Simulation summary

[r2SCAN+rVV10] TaMnNi3Rh3 (space group Amm2) (remark: doubtful: it includes the strain energy of another functional's geometry): formation energy = -0.4 eV per atom